formula & space group & system & functional & remark & result \\
\hline
C6N6O3 & P21 & - & PBEsol+D3 & doubtful & directionally averaged hole effective mass (harmonic mean) 7.369 m0 \\
BaMgCu2P2 & P-3m1 & +1.5% biaxial strain in the (10-10) plane & DFT (r2SCAN) & - & electronic density of states near the Fermi level (within about 0.2 eV) 0.092 states/eV per atom; ΔE vs. the undeformed cell 3.418 meV/atom; average in-plane stress (σ_xx + σ_yy)/2 (tensile > 0) 1.946 GPa \\